DFT results

Within DFT-PBEsol, AgCuBi2S2Te2 [C2, #5] is found to have a lowest Γ-point phonon frequency excluding acoustic modes (imaginary reported as negative) of 13.12 cm-1.